{"compound": "HgBa2FeO4", "space_group": "No. 123", "method": "RPBE", "total magnetic moment per atom [μ_B/atom]": 0.42}
{"compound": "HgGe4S5", "space_group": "No. 139", "method": "vdW-DF-C09", "formation energy [eV atom⁻¹]": -0.55}
{"compound": "RuCo2Ni", "space_group": "P3m1", "method": "r2SCAN", "total magnetic moment per atom [μ_B/atom]": 1.02}
{"compound": "ZrPtS2Se2", "space_group": "No. 10", "method": "PBE+D3(BJ)", "calculated band gap [eV]": 0.35}
{"compound": "ordered Sn0.5Ge1.5SiN4", "space_group": "No. 6", "method": "MACE-MPA-0 (machine-learned potential)", "remark": "without LO-TO splitting", "highest phonon wavenumber at q = 0 (without LO–TO splitting) [cm⁻¹]": 868}
{"compound": "Cd5SeTe4", "space_group": "R3m", "method": "MACE-MPA-0 (machine-learned potential)", "frequency of the lowest Γ-point optical mode (negative values denote imaginary frequencies) [cm⁻¹]": 19.76}
{"compound": "Ta4NbTiC4", "space_group": "No. 12", "method": "PET-OMat-S (machine-learned potential)", "polycrystalline shear modulus in the Voigt-Reuss-Hill approximation [GPa]": 133.3, "Young's modulus E in the Hill approximation [GPa]": 338.4, "ν (Hill average)": 0.270, "vL (polycrystal) [km s⁻¹]": 5.961, "polycrystalline transverse sound velocity [km s⁻¹]": 3.349, "Debye temperature from elastic wave velocities [K]": 474.9}
{"compound": "V2Sn2S7Se", "space_group": "P3m1", "system": "+2% uniaxial strain along [11-20]", "method": "PBE+D3(BJ)", "atomic volume [Å^3/atom]": 20.0}